Calculated properties

At the PBEsol level, NbAu$_{7}$ [No. 229] (remark: doubtful: the cell and its end members may not have kept one structure) shows an energy of mixing from Nb and Au in the Im-3m structure of 155.8 meV/atom.